With DFT-r2SCAN, we obtain for Pt on Al's site in α-Al2O3 in R-3c (net spin 0 μB at charge +1 and 1 μB at charge 0) (remark: such energies were too low in their lab check) a vertical photoluminescence energy for electron capture at charge +1 of 2.20 eV, a vertical defect-to-conduction-band transition energy, initial charge 0 of 5.28 eV, a vertical emission energy for recombination of a valence band hole with the defect in charge state 0 of 1.87 eV and a vertical optical ionization energy, hole to the valence band, initial charge state +1 of 4.95 eV. With HISS, we obtain for C on O's site next to La on Hf's site in monoclinic HfO2 in P21/c (on the O site with 3 Hf neighbours at a mean 2.08 Å, net spin 0 μB at charge +3 and 1 μB at charge +2) (remark: it has rearranged away from the named sites; the host also self-traps holes; such values missed their lab check) a vertical emission energy for recombination of a valence band hole with the defect in charge state +2 of 1.93 eV and a vertical optical ionization energy, hole to the valence band, initial charge state +3 of 5.01 eV. With DD-r²SCAN, we obtain for a H_i-Sn_Ga pair in GaN (net spin 1 μB at charge +1 and 0 μB at charge 0, in a metastable form at charge +1) (remark: one charge is never the lowest (negative U); such values missed their lab check) a vertical photoluminescence energy for electron capture at charge +1 of 1.16 eV, a vertical defect-to-conduction-band transition energy, initial charge 0 of 3.16 eV, a vertical emission energy for recombination of a valence band hole with the defect in charge state 0 of 0.54 eV and a vertical optical ionization energy, hole to the valence band, initial charge state +1 of 2.53 eV.